crystal  system  functional  remark  mean energy of the minority-spin Ge p level in the valence band (above the valence band edge) [eV]  bottom of the minority-spin Ge p level in the valence band (above the valence band edge) [eV]  top of the minority-spin Ge p level in the valence band (above the valence band edge) [eV]  filling of the minority-spin Ge p level in the valence band [%]  share on Ge of the minority-spin Ge p level in the valence band [%]
AlAs (F-43m) with Ge replacing 3.12% of the As atoms (6.8×10²⁰ cm⁻³)  non-SOC calculation, ordered array of neutral impurities, host at its undoped r2SCAN lattice constants  HSE06 on r²SCAN geometries  not checked against measurements  -0.520  -0.52  -0.52  100  31